Simulation summary

When a sheet of ZrPI is calculated with DFT (r2SCAN), the calculated largest energy gap near the Fermi level is 2.053 eV and the calculated ε(lowest unoccupied) − ε(highest occupied) is 2.053 eV.
When Ru_Ta in cubic K2TaNbO6 (space group No. 225) (1 in 4) is calculated with DFT (PBE), the calculated largest energy gap near the Fermi level is 0.542 eV and the calculated ε(lowest unoccupied) − ε(highest occupied) is 0.308 eV. Experiment gives undoped KTa0.5Nb0.5O3 (alloy) a band gap of 3.6 eV.